Q: What does GGA-PBEsol give for HoPo (I4/mmm) (+3% biaxial strain in the (001) plane)?
A: The magnetic moment is 0.00 μB/atom.

Q: What does GLLB-SC give for Ta₂Se₅ (tantalum selenide) (Pmmn)?
A: The hole mass (harmonic mean over directions) is 0.797 m_e.

Q: What does GGA-PBEsol give for La₂Ti₂O₅Se₂ (I4/mmm) (remark: doubtful: the gap is so narrow that the bands may be crossed or inverted)?
A: The theoretical band gap is 0.13 eV.

Task: estimate the GGA-PBEsol result for intermetallic ZrPtGa (P6̄2m).
Answer: formation energy -1.01 eV/atom